We ran r2SCAN on LuAgSi (P-62m, no. 189) (applied [1-100]–[11-20] shear of +2.25%) and found that its mean distance to the nearest neighbour is 2.714 Å, its shortest distance from Ag to its first shell of neighbours is 2.608 Å and its longest distance from Ag to its first shell of neighbours is 3.280 Å.

We ran r2SCAN on RbTlAg2Te2 (Pnnm, no. 58) (P2/m chemical order, 75% hetero-pairs) (remark: doubtful: a label or description may not fit the structure that was computed) and found that its energy relative to the P-3m1 order with 25% unlike pairs is 11.45 meV/atom.

We ran PBEsol on MgZrIrIn (F-43m, no. 216) and found that its lowest optical phonon at the zone centre (negative if imaginary) is 129.8 cm⁻¹.

When InBi4Se7 (P-3m1, no. 164) (+2% biaxial strain parallel to (0001), zero out-of-plane strain) is calculated with LDA (remark: doubtful: the average over energy may be far from the value at the Fermi level itself, and can even change the other way), the density of states within about 0.4 eV of the Fermi level is 0.249 states/eV per atom.